DFT results

compound & system & theory & remark & ground-state QTAIM charge of Ir [e] & Q$_{Bader}$ of Ir (final state, incl. core-hole charge) [e] \\
\hline
bare Ir(111) & surface Ir atom (bonded to 9 Ir, and to O and Ru of the adsorbate; 0.1 Å above the adsorbate-free surface's top heavy atom) beside reacted RuO4 (split into O3Ru (on Ir) and O (on Ir)), coverage 0.98 per nm² & r2SCAN on r2SCAN+rVV10 geometries & other products may be lower & 0.12 & -0.04 \\